DFT results

r2SCAN gives β-N4Si3 (-2% uniaxial strain along [1-100]) a conduction-band effective mass of 0.49 m0. In the lab, N4Si3 (amorphous) shows an electron mass of 0.5 m_e (film, approximate value).